Calculated properties

At the DFT (r2SCAN) level, P substituting for Al at the Σ3 (112)[1$\bar{1}$0] symmetric tilt grain boundary in RhAl with the CsCl structure (most compressed Al substitutional site, solute coverage 1/0.87 nm⁻²) (remark: not checked against measurements) shows a solute segregation energy, referenced to a substitutional site in bulk RhAl (negative values favour segregation) of -0.55 eV. According to DFT (r2SCAN), RhAl(110)/SiO$_2$(0001) coincidence interface (α-quartz, O-terminated), P on Al site (Al-site substitutional solute 0.8 Å off the interface plane, 1 solute per 1.25 nm², 10:6 surface-cell ratio, 0° in-plane rotation, SiO$_2$ under 0.9% and -1.1% strain) (remark: not checked against measurements; an idealized interface, with no sites tried inside the SiO2; the partner has distorted) has a solute segregation energy, referenced to a substitutional site in bulk RhAl (negative values favour segregation) of -1.80 eV.